Simulation summary

Task: estimate the r²SCAN-D4//ωB97X-D3(BJ) result for the gas-phase oxidative-addition reaction [Ir(acac)(CO)] + H2S → [IrH(acac)(SH)(CO)] (acac: acetylacetonate) (remark: the same calculation in ωB97M-V missed its lab check on transition metals' reaction enthalpies).
Answer: enthalpy change from reactants to products at 298 K -214.2 kJ mol⁻¹

Task: estimate the PW6B95-D3(BJ)//ωB97X-D3(BJ) result for the gas-phase protolysis MoF5 + CH3CH(CH3)OH → Mo(CH3CH(CH3)O)F4 + HF (remark: the same calculation in ωB97M-V missed its lab check on transition metals' reaction enthalpies).
Answer: enthalpy change from reactants to products at 298 K -39.5 kJ mol⁻¹

Task: estimate the PW6B95-D3(BJ)//ωB97X-D3(BJ) result for the gas-phase ligand exchange Ni(Me-amd)2 + AlH3 → NiH(Me-amd) + AlH2(Me-amd) (Me-amd: N,N'-dimethylacetamidinate) (remark: not checked against measurements).
Answer: enthalpy change from reactants to products at 298 K -54.7 kJ mol⁻¹

Q: What does ωB97M-V//ωB97X-D3(BJ) give for the gas-phase ligand exchange Ta((CH3)3CN)(N(CH3)2)3 + SiH2Cl2 → Ta((CH3)3CN)(N(CH3)2)2Cl + SiH2ClN(CH3)2 (remark: not checked against measurements)?
A: The enthalpy change from reactants to products at 298 K is -71.4 kJ mol⁻¹, the Gibbs free energy change for the reaction at 100 °C and 1 bar is -76.5 kJ mol⁻¹, the Gibbs free energy change for the reaction at 200 °C and 1 bar is -77.6 kJ mol⁻¹, the Gibbs free energy change for the reaction at 300 °C and 1 bar is -78.7 kJ mol⁻¹ and the Gibbs free energy change for the reaction at 400 °C and 1 bar is -79.7 kJ mol⁻¹.

Q: What does ωB97M-V//ωB97X-D3(BJ) give for the gas-phase oxygen transfer Rh(hfac)(CO)2 + N2O → RhO(hfac)(CO)2 + N2 (hfac: hexafluoroacetylacetonate) (remark: this method missed its lab check on transition metals' reaction enthalpies; a species has a lower, rearranged form)?
A: The enthalpy change from reactants to products at 298 K is 68.4 kJ mol⁻¹, the Gibbs free energy change for the reaction at 100 °C and 1 bar is 55.6 kJ mol⁻¹, the Gibbs free energy change for the reaction at 200 °C and 1 bar is 52.6 kJ mol⁻¹, the Gibbs free energy change for the reaction at 300 °C and 1 bar is 49.5 kJ mol⁻¹ and the Gibbs free energy change for the reaction at 400 °C and 1 bar is 46.4 kJ mol⁻¹.

Task: estimate the PBE0-D3(BJ)//ωB97X-D3(BJ) result for the gas-phase protolysis Mo(CH2CHCH2)Cp(CO)2 + (CH3)2NNH2 → Mo(CH3N(CH3)NH)Cp(CO)2 + CH3CHCH2 (remark: the same calculation in ωB97M-V missed its lab check on transition metals' reaction enthalpies).
Answer: enthalpy change from reactants to products at 298 K 8.1 kJ mol⁻¹

Task: estimate the r²SCAN-D4//ωB97X-D3(BJ) result for the gas-phase protolysis Ti(CH3)Cl3 + (CH3)2NNH2 → Ti(CH3N(CH3)NH)Cl3 + CH4 (remark: the same calculation in ωB97M-V missed its lab check on transition metals' reaction enthalpies).
Answer: enthalpy change from reactants to products at 298 K -170.9 kJ mol⁻¹

Task: estimate the PW6B95-D3(BJ)//ωB97X-D3(BJ) result for the gas-phase reaction of Mo(CH2CHCHCH2)2 with HCl giving the oxidative-addition product MoH(CH2CHCHCH2)2Cl (remark: the same calculation in ωB97M-V missed its lab check on transition metals' reaction enthalpies; a species has a lower, rearranged form).
Answer: enthalpy change from reactants to products at 298 K -171.4 kJ mol⁻¹

Q: What does PW6B95-D3(BJ)//ωB97X-D3(BJ) give for gas-phase abstraction from NbCl5 by GeH3 to form NbCl4 and GeH3Cl (remark: the same calculation in ωB97M-V missed its lab check on transition metals' reaction enthalpies)?
A: The enthalpy change from reactants to products at 298 K is -127.2 kJ mol⁻¹.

Task: estimate the r²SCAN-D4//ωB97X-D3(BJ) result for the gas-phase ligand exchange YCp3 + AlH3 → YHCp2 + AlH2Cp (remark: not checked against measurements).
Answer: enthalpy change from reactants to products at 298 K 92.0 kJ mol⁻¹

Q: What does r²SCAN-D4//ωB97X-D3(BJ) give for the gas-phase formation of RhH(CO)2 and GeH3CH2CHCH2 from Rh(CH2CHCH2)(CO)2 and GeH4 via ligand exchange (remark: not checked against measurements)?
A: The enthalpy change from reactants to products at 298 K is 141.5 kJ mol⁻¹.

Q: What does ωB97M-V//ωB97X-D3(BJ) give for the gas-phase reaction Si(CH3)2(N(CH3)2)2 + Si(OH)3(Si(OH)3) → Si(CH3)2(N(CH3)2)(Si(OH)3) + Si(OH)3(N(CH3)2) (second reactant: a molecular model of an oxygen vacancy, which is an Si-Si bond; surface modeled: silica) (remark: not checked against measurements)?
A: The enthalpy change from reactants to products at 298 K is -6.7 kJ mol⁻¹, the Gibbs free energy change for the reaction at 100 °C and 1 bar is -10.9 kJ mol⁻¹, the Gibbs free energy change for the reaction at 200 °C and 1 bar is -12.1 kJ mol⁻¹, the Gibbs free energy change for the reaction at 300 °C and 1 bar is -13.3 kJ mol⁻¹ and the Gibbs free energy change for the reaction at 400 °C and 1 bar is -14.6 kJ mol⁻¹.

Task: estimate the ωB97M-V//ωB97X-D3(BJ) result for the gas-phase oxidative addition Ru(Me-amd)2(CO) + CH4 → RuH(Me-amd)2(CH3)(CO) (Me-amd: N,N'-dimethylacetamidinate) (remark: this method missed its lab check on transition metals' reaction enthalpies; a species has a lower, rearranged form; the path may end in a higher isomer of the product).
Answer: enthalpy change from reactants to products at 298 K 80.7 kJ mol⁻¹, Gibbs free energy change for the reaction at 100 °C and 1 bar 134.4 kJ mol⁻¹, Gibbs free energy change for the reaction at 200 °C and 1 bar 148.2 kJ mol⁻¹, Gibbs free energy change for the reaction at 300 °C and 1 bar 161.7 kJ mol⁻¹ and Gibbs free energy change for the reaction at 400 °C and 1 bar 174.8 kJ mol⁻¹

Q: What does PW6B95-D3(BJ)//ωB97X-D3(BJ) give for the gas-phase oxidative addition Rh(hfac)(CO)2 + NH3 -> RhH(hfac)(NH2)(CO)2 (hfac = hexafluoroacetylacetonate) (hfac: hexafluoroacetylacetonate) (remark: the same calculation in ωB97M-V missed its lab check on transition metals' reaction enthalpies)?
A: The enthalpy change from reactants to products at 298 K is 125.8 kJ mol⁻¹.

Task: estimate the ωB97M-V//ωB97X-D3(BJ) result for the gas-phase abstraction Ru(cod)(CO)3 + OH → Ru(cyclo[CH2CH2CHCHCH2CHCHCH])(CO)3 + H2O (cod: 1,5-cyclooctadiene) (remark: this method missed its lab check on transition metals' reaction enthalpies).
Answer: enthalpy change from reactants to products at 298 K -136.9 kJ mol⁻¹, Gibbs free energy change for the reaction at 100 °C and 1 bar -142.1 kJ mol⁻¹, Gibbs free energy change for the reaction at 200 °C and 1 bar -143.5 kJ mol⁻¹, Gibbs free energy change for the reaction at 300 °C and 1 bar -144.9 kJ mol⁻¹ and Gibbs free energy change for the reaction at 400 °C and 1 bar -146.3 kJ mol⁻¹

Q: What does r²SCAN-D4//ωB97X-D3(BJ) give for the gas-phase oxidative addition Mo(CO)5 + HBr → MoHBr(CO)5 (remark: the same calculation in ωB97M-V missed its lab check on transition metals' reaction enthalpies; the path may end in a higher isomer of the product)?
A: The enthalpy change from reactants to products at 298 K is -78.2 kJ mol⁻¹.

Q: What does PW6B95-D3(BJ)//ωB97X-D3(BJ) give for the gas-phase reaction Mo(MeCp)(CO)(NO) + Si(NH2)(OSiH3)3 → MoH(NHSi(OSiH3)3)(MeCp)(CO)(NO) (second reactant: a molecular model of an amino group on oxide; surface modeled: silicon oxynitride) (remark: not checked against measurements; the path may end in a higher isomer of the product)?
A: The enthalpy change from reactants to products at 298 K is -89.6 kJ mol⁻¹.

Q: What does CCSD(T)//ωB97X-D3(BJ) give for the protonolysis reaction InCl2F(g) + HF(g) → InClF2(g) + HCl(g)?
A: The enthalpy change from reactants to products at 298 K is 58.6 kJ mol⁻¹.

Q: What does PW6B95-D3(BJ)//ωB97X-D3(BJ) give for the protonolysis reaction GaF3(g) + HBr(g) → GaBrF2(g) + HF(g)?
A: The enthalpy change from reactants to products at 298 K is -46.7 kJ mol⁻¹.

Task: estimate the ωB97M-V//ωB97X-D3(BJ) result for the protonolysis reaction TiCl4(g) + HBr(g) → TiBrCl3(g) + HCl(g) (remark: this method missed its lab check on transition metals' reaction enthalpies).
Answer: enthalpy change from reactants to products at 298 K 1.3 kJ mol⁻¹, Gibbs free energy change for the reaction at 100 °C and 1 bar -2.1 kJ mol⁻¹, Gibbs free energy change for the reaction at 200 °C and 1 bar -2.9 kJ mol⁻¹, Gibbs free energy change for the reaction at 300 °C and 1 bar -3.6 kJ mol⁻¹ and Gibbs free energy change for the reaction at 400 °C and 1 bar -4.3 kJ mol⁻¹

Task: estimate the CCSD(T)//ωB97X-D3(BJ) result for the protonolysis reaction B(CH3)3(g) + N2H4(g) → B(CH3)2(NHNH2)(g) + CH4(g).
Answer: enthalpy change from reactants to products at 298 K -139.2 kJ mol⁻¹

Q: What does CCSD(T)//ωB97X-D3(BJ) give for the gas-phase reaction of IrCl3 with H2O giving the oxidative-addition product IrH(OH)Cl3 (remark: the same calculation in ωB97M-V missed its lab check on transition metals' reaction enthalpies; strong spin-orbit coupling is left out)?
A: The enthalpy change from reactants to products at 298 K is -1.2 kJ mol⁻¹.

Q: What does PW6B95-D3(BJ)//ωB97X-D3(BJ) give for the gas-phase ligand exchange TaH2Cl3 + SiH4 → TaH3Cl2 + SiH3Cl (remark: not checked against measurements)?
A: The enthalpy change from reactants to products at 298 K is 68.8 kJ mol⁻¹.

Task: estimate the ωB97M-V//ωB97X-D3(BJ) result for the gas-phase abstraction MoI4 + SiCl3 → MoI3 + SiCl3I (remark: this method missed its lab check on transition metals' reaction enthalpies).
Answer: enthalpy change from reactants to products at 298 K -108.1 kJ mol⁻¹, Gibbs free energy change for the reaction at 100 °C and 1 bar -111.6 kJ mol⁻¹, Gibbs free energy change for the reaction at 200 °C and 1 bar -113.1 kJ mol⁻¹, Gibbs free energy change for the reaction at 300 °C and 1 bar -114.6 kJ mol⁻¹ and Gibbs free energy change for the reaction at 400 °C and 1 bar -116.2 kJ mol⁻¹